First-principles data

Within r2SCAN+U, RbPuIrO$_{6}$ [No. 12] is found to have a total magnetic moment per atom of 0.09 μ_B/atom.